First-principles data

diamond cubic Si in No. 227, native silicon interstitial paired with a substitutional indium dopant (Si(i)–In(Si)), charge 0, spin 1/2, about Cs symmetry, nucleus: Si with 4 Si at 2.36 to 2.37 Å, 4.35 Å from the atom with the most spin, mean of 2 alike
functional: DD-PBE0 on HSE06 geometries
remark: probably depends on the cell's size
spin density integrated over the atom's Voronoi cell: 0.015 electrons

α-quartz SiO2 in P3221, N on O's site next to P on Si's site, charge -1, spin 1/2, about C1 symmetry, nucleus: Si with 4 O at 1.61 to 1.62 Å, 3.03 Å from the atom with the most spin
functional: DD-PBE0 on HSE06 geometries
remark: this charge is never the stable one
spin density integrated over the atom's Voronoi cell: 0.005 electrons

beta-Si3N4, phosphorus-on-silicon substitution paired with an oxygen-on-nitrogen substitution (P(Si)–O(N)), charge -1, spin 1/2, on the N site with 3 Si at a mean 1.73 Å, about C1 symmetry, nucleus: P with 2 N at 1.74 to 1.76 Å, part of the defect and with the most spin
functional: PBEsol on HSE06 geometries
remark: this charge is never the stable one
spin density integrated over the atom's Voronoi cell: 0.528 electrons

4H-SiC, carbon divacancy (V(C)–V(C)), 4H polytype, charge -1, spin 1/2, on the quasi-cubic site of C and the quasi-cubic site of C, about C1 symmetry, nucleus: C with 4 Si at 1.88 Å, 1.88 Å from the atom with the most spin
functional: r2SCAN on HSE06 geometries
spin density integrated over the atom's Voronoi cell: 0.032 electrons

monoclinic HfO2 in P21/c, C on O's site next to a vacancy of O, charge -1, spin 1/2, on the O site with 4 Hf at a mean 2.20 Å and the O site with 3 Hf at a mean 2.08 Å, about C1 symmetry, nucleus: C with 4 Hf at 2.09 to 2.17 Å, part of the defect, 4.36 Å from the atom with the most spin
functional: r2SCAN on HSE06 geometries
spin density integrated over the atom's Voronoi cell: 0.059 electrons